2-atom Rh cluster on CH$_{3}$-terminated Si(111), with one CH$_{3}$ per top-layer Si atom, most favorable adsorption geometry found, cluster unreacted with the surface
functional: HSE06+D3(BJ)//r²SCAN+rVV10
remark: the same calculation in r2SCAN+rVV10 missed its lab check; may include a change of the surface itself; an atom lies within the surface; includes the cost of raising sunken adatoms to the surface; rests on an intact structure that is metastable against reacting with the surface; the program warned about an electronic state
island binding energy per atom with respect to well-separated adatoms (> 0 if bound): -2.41 eV
E$_{detach}$ (one atom to an isolated adatom): -4.81 eV

glassy Ga$_{2}$O$_{3}$, O atom (bonded to 3 Ga at 1.84 to 1.90 Å) (the lower in coupling of 2 such), pristine, quenched model 1
functional: LAK on r²SCAN geometries
remark: such values missed their lab check; a learned potential made the glass
oxygen-17 quadrupolar coupling C_Q: 3.40 MHz

ZnGaInO$_{4}$ (#10), vacancy-tungsten pair (v$_{Ga}$–W$_{In}$), Ga and Zn ordered in rows, charge +1, spin 1/2, on the In site with 6 O at a mean 2.19 Å, about C1 symmetry, nucleus: In with 6 O at 2.14 to 2.21 Å, 4.85 Å from the atom with the most spin
functional: PBEsol on HSE06 geometries
remark: not fully relaxed; the isotropic part lacks core polarization
¹¹⁵In isotropic hyperfine constant: -3.66 MHz
¹¹⁵In dipolar hyperfine coupling T (A∥ = A$_{iso}$ + 2T): 0.14 MHz

conversion of adsorbed H$_{2}$O and adsorbed iodine into adsorbed HI and adsorbed OH on Co(0001)
functional: r²SCAN+rVV10//rev-vdW-DF2
remark: the same calculation in rev-vdW-DF2 missed its lab check
activation barrier with respect to the separately adsorbed reactants: 1.58 eV

pristine (11$\bar{2}$0) facet of GaN, reaction AlCl3(g) → AlCl2* + Cl* (dissociative adsorption; AlCl2 goes to the N atom and Cl to the Ga atom) at two bonded surface atoms (bare Ga and bare N), slab area 1.14 nm² per cell
functional: transition-state theory on HSE06-D3(BJ)//r²SCAN+rVV10
remark: r2SCAN+rVV10 missed its lab check on barriers
log10(k$_{f}$/s⁻¹) at 700 °C starting from the adsorbed pre-reaction complex: 4.7
log10(k$_{f}$/s⁻¹) at 900 °C starting from the adsorbed pre-reaction complex: 6.2
log10(k$_{f}$/s⁻¹) at 1100 °C starting from the adsorbed pre-reaction complex: 7.2

the gas-phase dissociative electron attachment e⁻ + AlCl2(dmp) → AlCl2 + dmp⁻, dmp: 3-dimethylaminopropyl
functional: B2GP-PLYP-D3(BJ)//ωB97X-D3(BJ)
remark: not checked against measurements
thermochemical threshold at 0 K: 4.82 eV

BH adsorbed on Mo(111)
functional: rev-vdW-DF2
q$_{Bader}$(ads): -0.73 e
ΔΦ upon adsorption (1 adsorbate per 1.2 nm²): 0.01 eV
highest unscaled harmonic adsorbate frequency ω$_{max}$: 2453 1/cm

the gas-phase reaction TaCl5 + NH3 → TaCl4(NH2) + HCl
functional: ωB97M-V//PBE0-D3(BJ)
remark: not checked against measurements; the barrier from the reactants' complex may be much higher
enthalpy of activation at 298 K (one step, relative to separated reactants): 23.8 kJ/mol
G$_{TS}$ − ΣG(separated reactants) at 298 K and 1 bar, one step: 67 kJ/mol
G$_{TS}$ − ΣG(separated reactants) at 500 K and 1 bar, one step: 96 kJ/mol
G$_{TS}$ − ΣG(separated reactants) at 700 K and 1 bar, one step: 125 kJ/mol

hexagonal GeO$_{2}$, zinc dopant on a germanium site
functional: r²SCAN
remark: this charge state isn't settled
Bader charge of the Zn atom in charge state +4: 1.40 e
Bader charge of the Zn atom in charge state +3: 1.36 e
Bader charge of the Zn atom in charge state +2: 1.35 e
Bader charge of the Zn atom in charge state 0: 1.51 e

2H-MoTe2 (P63/mmc) with As on 2.08% of the Te sites (5.4×10²⁰ cm⁻³), bulk layered crystal, periodic array of neutral dopants, at the undoped r2SCAN+rVV10 lattice, no spin-orbit coupling
functional: r²SCAN on r²SCAN+rVV10 geometries
remark: not checked against measurements; the sampled k-points may miss some valleys
Fermi level position below the valence band maximum of the undoped host at the same hole concentration with a jellium background: 0.138 eV

monoclinic HfO$_{2}$ (P21/c) alloyed with Al and P at 6.25% and 6.25% of the metal sites, respectively, fully relaxed, single Hf$_{28}$Al$_{2}$P$_{2}$O$_{64}$ SQS
functional: r²SCAN
remark: not checked against measurements
minimum pseudocubic lattice parameter: 5.113 Å
pseudocubic lattice parameter b$_{pc}$, with a$_{pc}$ ≤ b$_{pc}$ ≤ c$_{pc}$: 5.149 Å
longest pseudocubic lattice constant: 5.324 Å

gaseous AgCl(NH3)⁻, doublet, in loosely held pieces, anion of: amminechlorosilver
functional: ωB97X-D3(BJ)
Ag–Cl separation: 2.479 Å
Ag–N separation: 3.468 Å

a free-standing (011) film of 8 cation layers cut from polar orthorhombic (Pca21) HfO2, polar axis c, bare, faces named by its polarization as cut
functional: r²SCAN+rVV10
remark: not checked against measurements; the film left that phase as it relaxed, and what it became depends on the search
cation layer 1–2 spacing (numbering from the +P face): 1.125 Å
cation layer 2–3 spacing (numbering from the +P face): 2.503 Å
cation layer 3–4 spacing (numbering from the +P face): 1.259 Å
cation layer 4–5 spacing (numbering from the +P face): 2.417 Å
cation layer 5–6 spacing (numbering from the +P face): 1.259 Å
cation layer 6–7 spacing (numbering from the +P face): 2.503 Å

the gas-phase reaction Hf(NMe2)3(OiPr) → Hf(NMe2)2(OiPr) + NMe2
functional: a collision-limit estimate on ωB97M-V//PBE0-D3(BJ)
remark: not checked against measurements
log10 k$_{∞}$ (s⁻¹), upper bound, 200 °C: -23.0
log10 k$_{∞}$ (s⁻¹), upper bound, 300 °C: -15.5
log10 k$_{∞}$ (s⁻¹), upper bound, 400 °C: -10.2

electron-impact ion-pair formation from gas-phase SiF$_{3}$I giving SiF$_{3}$⁺ and I⁻
functional: r²SCAN-D4//ωB97X-D3(BJ)
remark: not checked against measurements
thermochemical threshold at 0 K: 9.54 eV

bixbyite In$_{2}$O$_{3}$, v$_{In}$-mediated Ga$_{In}$ diffusion, path: the lowest for long-range travel, charge -3
functional: HSE
remark: a rival form or path lies close; not checked against measurements
migration volume (positive if pressure raises the barrier): 0.1 Å³
dE_m/dε for in-plane biaxial strain, (001) plane (ε > 0 in tension, min. over orientations): -129 meV/%
dE_m/dε for in-plane biaxial strain, (001) plane (ε > 0 in tension, max. over orientations): 131 meV/%
(∂E$_{m}$/∂ε)_min over orientations, uniaxial stress along [110], tension positive: -79 meV/%
maximum strain derivative of the migration barrier over orientations, uniaxial stress along [110] (tensile strain positive): 100 meV/%

the gas-phase reaction Ba(EtCp)2 → Ba(EtCp) + EtCp
functional: CCSD(T)//PBE0-D3(BJ)
remark: not checked against measurements
bond dissociation energy at 298 K (as an enthalpy): 368.2 kJ/mol

a-Si$_{3}$N$_{4}$ with 4.3 NH$_{2}$/nm² and 4.3 NH/nm², reaction N-H* + SiMe3(OMe) → N-SiMe3* + MeOH (SiMe3(OMe) = methoxytrimethylsilane), simulation cell cross-section 1.16 nm²
functional: optB88-vdW//r²SCAN+rVV10
remark: not checked against measurements; its edge-sharing tetrahedra may be unusually reactive; one patch of a glass that a learned potential made; the slab has a lower form
reaction energy from the separated reactants to the adsorbed products: -0.32 eV
reaction energy to the fully separated products, referenced to the separated reactants: 0.11 eV
gaseous product desorption energy: 0.43 eV

WC (#187), O at a vacancy trap on the C sublattice, O coordinated by 6 W and 8 C, vacancy formation energy included, O from H$_{2}$O releasing H$_{2}$, removed C referenced to elemental C
functional: PBEsol on rescaled r²SCAN geometries
remark: not checked against measurements
solution energy without ZPE correction: 0.71 eV
solution energy including r2SCAN zero-point energy: 0.50 eV

1T-CoTe$_{2}$
functional: PBEsol + Boltzmann transport with electron-phonon scattering
remark: the same calculation in r2SCAN missed its lab check on Hall coefficients for a constant mean free path; without dispersion, so weakly bound layers or chains may lie too far apart; so anisotropic that a polycrystal's value can lie far from the mean
ordinary Hall effect (OHE) coefficient in a weak a-axis magnetic field at 295 K (negative for electrons): 0.448 ×10⁻¹⁰ m³/C
ordinary part of the weak-field Hall coefficient at 295 K for H//c (R$_{H}$ < 0 if electron-like): 1.16 ×10⁻¹⁰ m³/C
low-field ordinary Hall constant at 295 K, averaged over field directions (positive if hole-like): 0.683 ×10⁻¹⁰ m³/C
295 K Hall mobility calculated from directional means (phonon scattering only): 3.0 cm² V⁻¹ s⁻¹

CH$_{3}$CH$_{2}$CH$_{2}$CH$_{2}$ on Al/Sc-terminated Al$_{3}$Sc(111)
functional: rev-vdW-DF2
q$_{Bader}$(ads): -0.75 e
ΔΦ upon adsorption (1 adsorbate per 1.16 nm²): -0.54 eV
highest unscaled harmonic adsorbate frequency ω$_{max}$: 3016 1/cm

Ru(0001) (clean surface), reaction [C5H8N]* + Ru(EtCp)2 → EtCp* + [C5H8N]Ru(EtCp)* (Ru(EtCp)2 = bis(ethylcyclopentadienyl)ruthenium) at a full inhibitor layer of pentanenitrile (bound by BuCN → C5H8N* + ½ H2; 2.5 per nm²), 1.57 nm² supercell, gas pressure 10 Pa
functional: transition-state theory on optB88-vdW//r²SCAN+rVV10
remark: not checked against measurements; from a constrained structure, not a true saddle; with estimated vibrations
log10 of the surface reaction rate constant relative to the adsorbed state, k in s⁻¹, T = 250 °C: -24.1

the reaction cyclo[C(CH)CCHCHCH]* → cyclo[C(CH)CCCHCH]* + H* on Si-terminated IrSi(011) (axes b < a < c)
functional: harmonic transition-state theory on rev-vdW-DF2
remark: this method missed its lab check on barriers
log10(k$_{f}$/s⁻¹) at 200 °C: 1.6
log10(k$_{f}$/s⁻¹) at 300 °C: 3.6
log10(k$_{f}$/s⁻¹) at 400 °C: 5.0
log10(k$_{rev}$/s⁻¹) at 300 °C, per site at unit coverages: 4.0

magnesium- and niobium-codoped wurtzite GaN, with 25% and 12.5% of cation sites occupied, respectively, no applied stress, one quasirandom Ga$_{30}$Mg$_{12}$Nb$_{6}$N$_{48}$ supercell, single-domain homogeneous reversal by way of the h-BN-type structure
functional: DFT-LDA
remark: not checked against measurements
energy barrier to polarisation reversal, ΔE$_{b}$: 189.5 meV per formula unit
ΔE between final and initial polarization states, E$_{final}$ − E$_{initial}$, with dopants kept on their original sites: 1.0 meV per formula unit
P$_{sp}$ (half the switching charge along c): 127.0 μC cm⁻²

La$_{4}$C$_{5}$Cl$_{2}$ (#12), relaxed using the r2SCAN functional, b the shortest axis and a the longest
functional: PBEsol + Boltzmann transport with a constant mean free path
remark: the same calculation in r2SCAN missed its lab check
single-band carrier concentration at 295 K from the absolute value of the mean R$_{H}$: 1.38 ×10²² cm⁻³
Hall mobility μ$_{H}$ at 295 K per nanometer of mean free path: 1.55 cm² V⁻¹ s⁻¹

clean Ni(110) surface after uptake of 1.5 H atoms/nm², removal of one surface atom as Ni(g), 0.68 nm^2 surface supercell
functional: r²SCAN+rVV10
remark: not checked against measurements; an upper bound; its electronic state is in doubt
lowest-energy removal cost among the sites examined, any ligands taken off the surface: 5.38 eV

gaseous MoS3, name: molybdenum trisulfide
functional: binary-encounter-Bethe (BEB) theory on Hartree-Fock orbitals with an ωB97M-V threshold
remark: not checked against measurements; Hartree-Fock's electronic state may differ from DFT's
σ$_{max}$ (total electron-impact ionization): 15.5 Å²
electron energy E$_{max}$ at peak ionization cross section: 62 eV

gas-phase reaction vtms → Si(CH3)3 + CH2CH, vtms: vinyltrimethylsilane, SiC5H12
functional: CCSD(T)//PBE0-D3(BJ)
remark: not checked against measurements
Δ$_{r}$H(298 K): 418.2 kJ/mol

amorphous indium gallium zinc oxide with an atomic ratio of In:Ga:Zn = 1:3:2, O atom (bonded to 1 In and 2 Ga at 1.85 to 2.13 Å), pristine, quenched model 3
functional: r²SCAN
remark: such values missed their lab check; a learned potential made the glass
oxygen-17 quadrupolar coupling C_Q: 4.91 MHz
electric-field-gradient (EFG) asymmetry η: 0.19

wurtzite GaN with B on 8.33% of the cation sites, (0001) film at 0% biaxial strain, one quasi-random Ga44B4N48 cell, single domain
functional: GGA-PBEsol
remark: not checked against measurements
e33 piezoelectric coefficient: 0.62 C/m²
e31 piezoelectric coefficient: -0.39 C/m²
e15 piezoelectric coefficient: -0.26 C/m²
e31,f: -0.54 C/m²

one Al atom on free-standing monolayer 1H-WS2 with two neighbouring empty S columns
functional: rev-vdW-DF2 on r²SCAN+rVV10 geometries
remark: the same calculation in r2SCAN+rVV10 missed its lab check
E$_{bind}$ at the most favourable binding site, free-atom reference, positive when bound: 2.58 eV
energy of the transition state for crossing the sheet, with the free atom as zero: -1.21 eV
ΔE$_{min}$ (ref. adatom on pristine sheet): -1.53 eV
transition-state energy for passing through the sheet, relative to an adatom on the pristine sheet: -0.17 eV

amorphous In-Zn oxide (In:Zn = 1:2), O atom (neighbours Zn at 1.91 Å (which has 4 O), Zn at 1.94 Å (4 O), Zn at 1.97 Å (4 O), Zn at 2.01 Å (4 O)), defect-free, quenched sample 2
functional: HSE06 ΔSCF on r²SCAN geometries
remark: not checked against measurements; a learned potential made the glass
XPS chemical shift ΔE$_{b}$ of the O 1s level relative to its mean in the defect-free film: 0.23 eV